We ran GGA-PBEsol on ZrSi2 (space group Cmcm) (C49-type, c < a < b, uniaxial tensile stress along [010], other stress components zero) and found that its true stress at 15% tensile strain is 17.7 GPa, its true stress at 17.5% tensile strain is 19.4 GPa, its true stress at 20% tensile strain is 20.4 GPa, its true stress at 21.2% tensile strain is 20.4 GPa, its true stress at 22.5% tensile strain is 20.3 GPa and its true stress at 25% tensile strain is 18.8 GPa.
When As on N's site next to interstitial Li in wurtzite GaN (space group P63mc) (charge +1, atom: As with 4 Ga at 2.26 to 2.28 Å and 1 Li at 2.56 Å, part of the defect) is calculated with HSE06 ΔSCF on r2SCAN geometries (remark: such values missed their lab check), the As 3d XPS chemical shift vs. As on the Ga site (q = +2) is -4.64 eV.
We ran ωB97M-V//ωB97X-D3(BJ) on the protonolysis reaction SnCl4 + (CH3)2NNH2 → Sn(CH3N(CH3)NH)Cl3 + HCl in the gas phase and found that its quantum tunnelling correction factor at 100 °C from the Eckart model for the highest transition state is 1, its quantum tunnelling correction factor at 200 °C from the Eckart model for the highest transition state is 1, its quantum tunnelling correction factor at 300 °C from the Eckart model for the highest transition state is 1 and its quantum tunnelling correction factor at 400 °C from the Eckart model for the highest transition state is 1.
We ran PBEsol on HSE06 geometries on Au on a lattice site neighboring an interstitial Fe atom in diamond cubic Si (space group Fd-3m) (charge -1, spin 2, about Cs symmetry, nucleus: Au with 4 Si at 2.32 to 2.44 Å and 1 Fe at 2.53 Å, part of the defect, 2.53 Å from the atom with the most spin) (remark: transition-metal guests' couplings missed their lab check; the ground state is unsure; another electronic state than HSE06's; not a gapped ground state in this method) and found that its A_iso(¹⁹⁷Au) is 7.10 MHz and its b(¹⁹⁷Au) (A∥ = A_iso + 2b) is 0.96 MHz.
When Ni on Si's site in 3C-SiC (space group F-43m) (3C polytype, charge -1, spin 3/2, about Td symmetry, nucleus: Ni with 4 C at 1.98 Å, part of the defect and with the most spin) is calculated with HSE (remark: transition-metal guests' couplings missed their lab check; much of the isotropic part may be the PAW potential's error; the orbital term is left out, and may be large), the principal component of A(⁶¹Ni) with the smallest absolute value is 39.5 MHz, the intermediate-magnitude principal value of the ⁶¹Ni hyperfine tensor is 39.5 MHz, the largest-magnitude principal value of the ⁶¹Ni hyperfine tensor is 39.5 MHz and the core-electron contribution to the isotropic hyperfine constant A_iso of nickel-61 is 47.3 MHz.
We ran r²SCAN on a C substitutional on O neighboring a Sr substitutional on Hf in HfZrO4 (space group Pc) (polar orthorhombic polymorph, (001) planes occupied alternately by hafnium and zirconium, defect of net charge -2 at the oxygen position 2.12 to 2.24 Å from 2 Hf and 2.15 to 2.26 Å from 2 Zr) and found that its average net Bader charge of 2 oxygen atoms at a distance of 2.4 Å from the defect centre is -1.33 e, its QTAIM charge of a single Hf atom 2.6 Å away from the defect centre is 2.48 e, its QTAIM charge of a single Zr atom 2.6 Å away from the defect centre is 2.47 e, its QTAIM charge of a single O atom 2.7 Å away from the defect centre is -1.30 e, its O QTAIM charge (single atom, 2.8 Å from the defect centre, lower-valued of 2 site types there) is -1.35 e and its q_Bader(O) for one atom 2.8 Å from the defect center (higher of 2 distinct values at this distance) is -1.21 e.
When the reaction MoO2Cl2* + Si* → MoO2Cl* + SiCl* on Si-terminated Mo3Si(110) precovered with 11.8 O per nm² (surface cell area 1.35 nm²) is calculated with RPBE//rev-vdW-DF2 (remark: the layer has a lower arrangement that the search missed; the barrier may be too high, as the path starts above the reactants' lowest state; the surface itself rearranges; the layer rearranges into a higher form than its reference, and a lower one may exist), the ETS(covered) − ETS(clean), both relative to the gas phase is 5.82 eV.
We ran GGA-PBEsol on randomly placed Ni atoms on Ta sites in Ta (space group Im-3m) (3.0 per 100 lattice sites) and found that its density of states at the Fermi level is 1.2 states/(eV atom).